First-principles data

Formula, System, Theory, Remark, ΔE vs. H(ads) [eV]
subsurface H interstitial at the Si-terminated ZrSi2(021) surface, "axes c < a < b, the most weakly bound atom of an adsorbed layer of 9.8 H atoms/nm² (6 per cell), with the others left on the surface, most stable site up to 2.58 Å deep", BEEF-vdW on rescaled rev-vdW-DF2 geometries, the same calculation in rev-vdW-DF2 missed its lab check on pure metals, 1.05
atomic hydrogen incorporated interstitially just below the (111)-oriented Mo surface, "the most weakly bound atom of an adsorbed layer of 15.5 H atoms/nm² (8 per cell), with the others left on the surface, most stable site up to 2.15 Å deep", rev-vdW-DF2, this method missed its lab check on pure metals, 0.73